TaRu3 (221) surface (Pm-3m) by r2SCAN meta-GGA => vacuum work function 4.43 eV
Sn2RuSe6 (C2/m) by r2SCAN+rVV10 => mass per unit volume 6.43 g/cm3, energy above the convex hull of competing phases 36 meV atom⁻¹, E_coh per atom 3.76 eV atom⁻¹
CrNb15O13 (P4/mmm) by r2SCAN meta-GGA (remark: the magnetic order is undecided) => highest magnetic moment on any atom 3.02 Bohr magnetons, saturation magnetization 0.09 T, absolute DOS spin polarization at EF 9 %, E(lowest non-FM order) − E(FM) 2 meV per magnetic atom
Ba5Bi3 (P63/mcm) by r2SCAN+rVV10 => incompressibility 27 GPa
MnZr2O5 (Cmcm) by r2SCAN+U => enthalpy of formation -3.33 eV atom⁻¹
SiSeF8 (I-4) by r2SCAN+rVV10 => enthalpy of formation -2.57 eV atom⁻¹
NbRuS4 (Pc) by r2SCAN+rVV10 => atomic volume 16.9 A^3/atom
NiCoSe4 (Pnma) by r2SCAN meta-GGA => atomic volume 18.6 A^3/atom
Sc2WCoOs4B2 (P4/mbm) by PBEsol, quasi-harmonic to first order => average linear thermal expansion coefficient at room temperature (PBEsol) 6.1 10⁻⁶/K, average linear thermal expansion coefficient from 300 to 1000 K calculated with PBEsol 6.8 10⁻⁶/K, Grüneisen γ (PBEsol, 300 K) 1.82, PBEsol temperature derivative of pressure at constant volume at room temperature 5.13 MPa/K
Mo3GaC2 (P-6m2) by r2SCAN meta-GGA => atomic volume 12.1 A^3/atom
Sn2(PO4)Cl (Ama2) by r2SCAN+rVV10 => O2 release energy 6.58 eV per molecule, weight fraction released as O2 in the first step 17.4 %
MnPdF4 (01-12) surface (R-3) by r2SCAN+U => specific surface energy 0.72 J/m^2
La2Ru2RhGe (C2/m) by r2SCAN meta-GGA => atomic volume 18.9 A^3/atom
BaMn2Cr2F12 (R3m) by HSE06 hybrid DFT => computed Eg 3.76 eV
ZnInAsTe (R3m) by r2SCAN+rVV10 => total magnetic moment per atom 0.00 μ_B/atom
Ba3Sn3Bi4 (Pm) by r2SCAN meta-GGA => mass per unit volume 6.92 g/cm3, energy above the convex hull of competing phases 23 meV atom⁻¹, E_coh per atom 3.17 eV atom⁻¹, DOS at EF 0.32 per eV per atom